According to r²SCAN on HSE06 geometries, a titanium–lithium defect pair (Ti_Hf–Li_i) in monoclinic HfO2 (charge 0, spin 1/2, about C1 symmetry, nucleus: Ti with 7 O at 2.02 to 2.41 Å and 1 Li at 2.31 Å, part of the defect and with the most spin) (remark: not checked against measurements) has an e²qQ/h of ⁴⁷Ti of -50.2 MHz.